Calculated properties

r²SCAN+D4 run on orthorhombic Mg₂Zn₃S₅ in Imm2, No. 44, (100) slab, 3.9 Å film finished: EA = 2.92 eV
DFT (r2SCAN) run on tetragonal Mg₂CdZnO₄ in I4̄2m, No. 121, (100) slab, 7.1 Å film finished: EA = 6.00 eV
hybrid DFT (HSE06) run on orthorhombic V₂TiO₅ in Cmcm, No. 63, (001) slab, 14.6 Å film finished: EA = 2.95 eV
DFT (r2SCAN) run on orthorhombic MgZnS₂ in Pnma, No. 62, (010) slab, 5.5 Å film finished: EA = 3.26 eV
DFT (PBEsol) run on tetragonal Al₃PAs₂ in I4̄m2, No. 119, (100) slab, 6.0 Å film finished: EA = 5.19 eV
DFT (r2SCAN) run on fergusonite lanthanum niobate in C2/c, No. 15, (110) slab, 14.6 Å film finished: EA = 1.00 eV
DFT (PBEsol) run on rhombohedral zinc cyanamide in R3̄m, No. 166, (101̄0) slab, 9.3 Å film finished: EA = 4.21 eV
HSE12s run on NiPS in P21/c, (010) surface, 10.9 Å film (remark: doubtful) finished: EA = 5.69 eV
rev-vdW-DF2 run on Ge2AlTaO6 in R3, sheet, 2 layers (remark: doubtful) finished: EA = 3.16 eV
DFT (r2SCAN) run on trigonal AlGeO₃ in P3̄1m, No. 162, (101̄0) slab, 16.8 Å film finished: EA = 3.06 eV
DFT (LDA) run on orthorhombic Ag₂SiS₃ in Cmc2₁, No. 36, (100) slab, 5.7 Å film finished: EA = 4.06 eV
DFT (r2SCAN) run on AgCuAl2S4 in I-42m, (100) surface, 13.3 Å film finished: EA = 4.96 eV
DFT (PBEsol) run on Ge2SeTe in Cm, (010) surface, 6.1 Å film finished: EA = 4.31 eV
HSE03 run on monoclinic Sn₄GeSe₁₀ in C2/m, No. 12, freestanding sheet, 1 layer finished: EA = 5.31 eV
DFT (r2SCAN) run on trigonal MgZn₃Te₄ in P3m1, No. 156, (112̄0) slab, 6.5 Å film finished: EA = 3.27 eV
PBEsol+D3 run on SrMg2O3 in Immm, (010) surface, 8.3 Å film finished: EA = 1.28 eV
DFT (PBEsol) run on orthorhombic CdHg₂SeTe₂ in Cmc2₁, No. 36, (100) slab, 13.5 Å film finished: EA = 4.49 eV
TASK run on ScAgP2Se6 in P-31c, sheet, 3 layers (remark: doubtful: the cell may not be fully relaxed) finished: EA = 3.61 eV
DFT (LDA) run on KNaZnSe₂, (001)-oriented slab, about 8 Å thick (on the ordered crystal's own axes), with Te for the outermost Se finished: EA = 3.17 eV
HSEsol+SOC run on tetragonal GeSi₃ in I4̄2d, No. 122, (110) slab, 11.6 Å film, hydrogen-capped finished: EA = 3.42 eV
SCAN+rVV10 run on monoclinic Mg₃S₂Se in Cc, No. 9, (010) slab, 12.2 Å film finished: EA = 2.97 eV
HISS+SOC run on tetragonal Zn₅SSe₂Te₂ in I4̄m2, No. 119, (100) slab, 4.1 Å film finished: EA = 2.94 eV
r²SCAN+SOC run on In2AlN2As in Imm2, (100) surface, 7.3 Å film finished: EA = 4.32 eV
DFT (PBEsol) run on rhombohedral iridium trifluoride in R3̄c, No. 167, (112̄0) slab, 9.9 Å film finished: EA = 6.45 eV